PBEsol run on Ni2Co3In3 (space group P-62m, no. 189) finished: ΔH_f = 0.17 eV atom⁻¹